First-principles data

[HSE] monoclinic IGZO (InGaZnO₄) [P2/m], Cr atom occupying a Ga lattice site (Cr_Ga), Ga and Zn ordered in rows, charge 0, spin 3/2, about Cs symmetry, nucleus: O with 1 Cr at 1.90 Å, 2 Zn at 1.98 Å and 1 Ga at 2.14 Å, 1.9 Å from the atom with the most spin: net p-electron spin within the atom's projector augmented-wave sphere = -0.001 electrons
[r2SCAN+rVV10] bare Mo(110), reaction MoO2Cl2 → MoO2Cl* + Cl* at a full inhibitor layer of trimethoxy(propyl)silane (bound by Si(nPr)(OMe)3 → SiC5H13O2* + CH2O* + ½ H2; 2.0 per nm²), 1.54 nm² cell (remark: not checked against measurements; the inhibitors move aside, over an unknown barrier; the top may be a constrained point on the way into the layer): ΔE‡ relative to the separated reactants = -0.60 eV
[optB88-vdW//rev-vdW-DF2] the reaction Ta((CH3)3CNH)N* → Ta((CH3)3CN)N* + H* on N-terminated ε-TaN(10-11) (remark: this method puts whole depositions too far uphill): reaction energy with each species adsorbed separately = -0.84 eV
[transition-state theory on ωB97M-V//r2SCAN+rVV10] a-SiO₂ (4.1 OH/nm²), reaction Ru(chd)(CO)3 → Ru(chd)(CO)2* + CO (Ru(chd)(CO)3 = tricarbonyl(1,3-cyclohexadiene)ruthenium) at a full inhibitor layer of (dimethylamino)trimethylsilane (bound by SiMe3(NMe2) + H* → SiC3H9* + C2H7N; 2.8 per nm²), cell footprint 1.45 nm², gas pressure set to 10 Pa (remark: not checked against measurements; a product has no bond to the surface, and might desorb; from a constrained structure, not a true saddle; one patch of a glass that a learned potential made; the slab has a lower form; with estimated vibrations): log10(r_net / s⁻¹) per site at 150 °C, competing reactions neglected = -15.8, log10(r_net / s⁻¹) per site at 250 °C, competing reactions neglected = -12.9, log10(r_net / s⁻¹) per site at 350 °C, competing reactions neglected = -10.8
[rev-vdW-DF2] adsorbed cyclo-C(CH₂CH₃)(O)CHCHCHCH on the (101̄5) surface of ruthenium (remark: this method missed its lab check): energy of formation from CH₄(g), H₂O(g) and H₂(g) = 4.94 eV
[rev-vdW-DF2] one Ge atom filling a single Si vacancy 3.0 Å beneath the Co/Si-terminated (100) facet of CoSi (remark: this method missed its lab check on pure metals): E_segr from a like site at 4.4 Å depth to this site (negative if exothermic) = -0.03 eV
[scalar-relativistic r2SCAN] an isolated pair of neutral V and Rb atoms, lowest electronic state found: ε_HOMO(R = 0.25 Å) = -2.59 eV, ε_HOMO(R = 0.3 Å) = -4.05 eV, ε_HOMO(R = 0.35 Å) = -3.28 eV, ε_HOMO(R = 0.4 Å) = -3.43 eV, ε_HOMO(R = 0.45 Å) = -3.22 eV, ε_HOMO(R = 0.5 Å) = -3.36 eV
[HSE] orthorhombic (oIII, Pca2_1) HfO₂ with 3.12% of its oxygen sites left vacant without charge compensation, σ = 0, Hf₃₂O₆₂ supercell (remark: not checked against measurements): lattice parameter a = 5.243 angstrom, b lattice parameter = 5.032 angstrom, unit-cell dimension along the c axis = 5.046 angstrom
[r2SCAN+rVV10] wurtzite AlN with Mg on 4.17% of the cation sites and Sn on 4.17% of the cation sites, stress-free, one quasi-random Al44Mg2Sn2N48 cell: stiffened longitudinal acoustic velocity along c = 10.60 km s⁻¹
[ωB97M-V/SMD//B3LYP-D4] fourth intermediate in the aqueous cleavage of the Si-N bond of Si(NH2)3-NHSiH3 (a cluster model of silicon nitride) by HF with HCl, 3 further explicit waters, etchant at 1 mol/L, its parts already together, associative path; at this point: adduct: bond order (Wiberg) of the Si–N linkage to the departing fragment = 0.51, IAO net charge q(Si) of the central atom = 1.78 e, IAO atomic charge on the departing N atom = -0.98 e
[rev-vdW-DF2//r2SCAN+rVV10] amorphous WO₃ surface bearing 4.1 OH groups per square nanometer, a model of the native oxide on W metal, reaction O-H* + Ru(C6H6)(chd) → O-Ru(C6H6)(chd·H)* (Ru(C6H6)(chd) = (benzene)(1,3-cyclohexadiene)ruthenium), cell footprint 1.46 nm² (remark: not checked against measurements; one patch of a glass that a learned potential made): reaction energy before product desorption, relative to the separated reactants = -0.99 eV
[ωB97X-D3(BJ)] gaseous Sn(vinyl)2, name: divinyltin: ZPVE = 2.262 eV
[a collision-limit estimate on CCSD(T)//PBE0-D3(BJ)] the gas-phase reaction GaH2(iBu) → GaH2 + iBu (remark: not checked against measurements): log10 of an upper bound on the high-pressure rate constant in s⁻¹ at 200 °C = -14.9, log10 of an upper bound on the high-pressure rate constant in s⁻¹ at 300 °C = -9.0, log10 of an upper bound on the high-pressure rate constant in s⁻¹ at 400 °C = -4.8
[GGA-PBEsol] cubic tungsten (W) [Im3̄m], stretched along [111], otherwise unconstrained: true tensile stress at 1% strain = 3.67 GPa, true tensile stress at 2.5% strain = 8.57 GPa, true tensile stress at 5% strain = 15.8 GPa, true tensile stress at 7.5% strain = 21.6 GPa, true tensile stress at 10% strain = 25.8 GPa, true tensile stress at 12.5% strain = 29.7 GPa
[HSE06-D3(BJ)//r2SCAN+rVV10] otherwise H-passivated GaN(0001) slab in which one Al replaces the nearest like top-layer atom not bonded to the reactive site, reaction NH3(g) + CH3* → NH2* + CH4(g) (exchange with a surface group; the molecule's H atom bonds to the surface group's C atom, and the rest of the molecule stays on the surface) at a surface Ga atom, θ(H) = 3/4, H adsorbed on a neighbouring Ga atom, in-plane cell area 1.05 nm² (remark: not checked against measurements): adsorption energy of the reactant before it reacts (negative values mean binding) = -2.01 eV, reaction energy after desorption of the gaseous product, relative to the separated reactants = -0.77 eV, energy of the adsorbed products relative to the separated reactants, before desorption = -0.63 eV
[ωB97M-V/SMD//B3LYP-D4] HF + SiH₂(GeH₃)₂ → SiH₂F(GeH₃) + GeH₄ (in water), 1 molar in pure water, molecules treated as undissociated, explicit solvent omitted (remark: checked against only a few measurements; the continuum hydrates HF too weakly): reaction Gibbs energy ΔrG at 25 °C = -91.7 kJ/mol, reaction energy (electronic, no ZPE or thermal corrections) = -83.6 kJ/mol
[r2SCAN+rVV10] polar o-HfO₂ with 6.25% of the cations replaced by Sn, (111) thin film under 0% biaxial strain, one quasirandom Hf₃₀Sn₂O₆₄ supercell: Q_Bader(Sn), mean = 2.60 e, Q_Bader(Hf), mean = 2.73 e, Q_Bader(O), mean = -1.36 e
[r2SCAN+rVV10] hydrogen-terminated germanium (111) with one Ge-H bond per top-layer atom, etch step (*Ge)SiHF2 + HCl(g) → *GeH + SiHClF2(g) (HCl breaking the last Si-Ge back bond), computational cell spanning 1.25 nm² in the surface plane: d(Ge–H) of the new bond in the product = 1.54 angstrom
[optB88-vdW//r2SCAN+rVV10] amorphous HfO2 with 6.7 OH per nm², isopropanol adsorbed, 1.19 nm² cell (remark: not checked against measurements; one patch of a glass that a learned potential made): energy of molecular adsorption, with negative values meaning bound = -1.25 eV
[HSE06 (relaxed in HSE06)] Cl-doped amorphous In-Zn-O (one Cl_O, In:Zn = 1:2) (remark: a learned potential made the glass; not checked against measurements; the sites that gave a value needn't be typical): RMS deviation of the O vacancy filling reaction energy from its site average (source ½Cl₂, q = 0 unfilled and +1 filled, electron chemical potential at the CBM) = 0.46 eV, RMS deviation of the O vacancy filling reaction energy from its site average (source ½Cl₂, q = +2 unfilled and +1 filled, electron chemical potential at the CBM) = 0.62 eV
[ωB97M-V/SMD//B3LYP-D4 with no outer waters] [Cu(C₄H₄O₄)(H₂O)₅](aq), octahedral, doublet, ligand bound by 1 carboxyl O; ligand, in any protonation state: succinate: IAO-derived charge on the copper atom = 1.44 e, intrinsic atomic orbital charge on the succinate ligand = -1.56 e, IAO charge per coordinated H2O (avg.) = 0.02 e, IAO partial charge of the most positively charged hydrogen atom = 0.439 e, Cu atomic spin density = 0.79
[PBE0-D3(BJ)//ωB97X-D3(BJ)] gas-phase DEA reaction TiF(NH₂) + e⁻ → Ti(NH₂)⁻ + F (remark: not checked against measurements): 0 K thermochemical threshold energy = 5.77 eV
[transition-state theory on ωB97M-V//r2SCAN+rVV10] 2×1 reconstruction of the Si₀.₅Ge₀.₅ (100) surface terminated with one hydrogen per dimerized atom, reaction Si-H* + SiH2Cl2 → Si-Cl* + SiH3Cl, cell footprint 1.22 nm², gas pressure set to 10 Pa (remark: r2SCAN+rVV10 missed its lab check on sticking probabilities; one random arrangement of the alloy; with estimated vibrations): log10(r_net / s⁻¹) per site at 150 °C, competing reactions neglected = -14.6, log10(r_net / s⁻¹) per site at 250 °C, competing reactions neglected = -11.7, log10(r_net / s⁻¹) per site at 350 °C, competing reactions neglected = -9.7, log10(r_net / s⁻¹) per site at 450 °C, competing reactions neglected = -8.3
[optB88-vdW//rev-vdW-DF2] loss of one F atom from adsorbed AlHF to the surface, forming AlH* and F*, on Al-terminated Al₃Ta(110) (remark: this method puts whole depositions too far uphill): reaction energy with each species adsorbed separately = 0.61 eV
[HSE] hexagonal CsK₂ [P6₃/mmc], r2SCAN-optimized geometry: average Fermi velocity = 6.12 ×10⁵ m/s
[HSE] diamond cubic silicon [Fd3̄m], Cr–Ge defect pair (Crᵢ–Ge_Si), charge +1, spin 5/2, about C2v symmetry, nucleus: Ge with 4 Si at 2.39 to 2.47 Å and 1 Cr at 2.78 Å, part of the defect, 2.78 Å from the atom with the most spin (remark: the isotropic part lacks core polarization): ⁷³Ge A-tensor principal component with the smallest absolute value = 0.41 MHz, principal HFCC A(⁷³Ge), intermediate in magnitude = 1.05 MHz, largest-magnitude principal value of the ⁷³Ge hyperfine tensor = -1.38 MHz
[transition-state theory on r2SCAN+rVV10] NH₂/NH-terminated amorphous Si₃N₄ (4.3 NH₂/nm², 4.3 NH/nm²), bis(cyclopentadienyl)ruthenium adsorbed, cell footprint 1.16 nm², gas pressure set to 10 Pa (remark: not checked against measurements; one patch of a glass that a learned potential made; the slab has a lower form): common logarithm of the fraction of sites occupied by the intact molecule at equilibrium at 250 °C, disregarding reactions = -5.6
[r2SCAN ΔSCF] wurtzite zinc oxide, Hf atom occupying a Zn lattice site (Hf_Zn), charge +2, atom: O with 1 Hf at 1.97 Å and 3 Zn at 2.08 Å, 2.0 Å from the defect (remark: such values missed their lab check): O 1s core-level shift relative to the perfect crystal = 1.60 eV, initial-state term of ΔEB(O 1s) (defective minus perfect crystal) = 1.59 eV, final-state contribution to the O 1s core-level shift relative to the perfect crystal = 0.01 eV
[harmonic transition-state theory on optB88-vdW//rev-vdW-DF2] NH₂* + O* → NH* + OH* on Cu(111) (remark: the same calculation in rev-vdW-DF2 missed its lab check on barriers): log₁₀(k1/s⁻¹), forward step, per site with θ = 1 for each adsorbed reactant, T = 200 °C = 6.1, log₁₀(k1/s⁻¹), forward step, per site with θ = 1 for each adsorbed reactant, T = 300 °C = 7.3, log₁₀(k1/s⁻¹), forward step, per site with θ = 1 for each adsorbed reactant, T = 400 °C = 8.2, log10 of the backward rate constant in site⁻¹ s⁻¹ at 300 °C and unit coverages = 5.8
[HSE] a regular Ga-O bond near the interface of amorphous Al2O3 on amorphous In3GaZn2O8, 0.4 Å into the amorphous Al2O3 from interface 1, total charge 0, reaction: Ga-O + NH3 → Ga-NH2 + H-O (remark: one path at one site in one model; a doubtful saddle; no saddle lies above both ends; not checked against measurements): relative energy of the transition state (zero: separated neutral site and NH₃ gas molecule) = 1.96 eV
[r2SCAN+rVV10] a single Mo adatom on one layer of pseudomorphic W on Ta(110) (remark: the added element's arrangement is assumed): distance to the closest W atom at the transition state for the easiest surface hop = 2.37 angstrom, elevation above the unadsorbed surface's outermost atom at the activated state of the easiest hop = 1.81 angstrom, QTAIM (Bader) charge at the saddle point of the lowest-barrier hop = -0.05 e, absolute Hirshfeld spin moment of the adatom at the saddle point of the easiest hop = 0.00 μB
[HSE] Li2RhGa [F-43m], r2SCAN structure: average Fermi velocity = 9.94 ×10⁵ m/s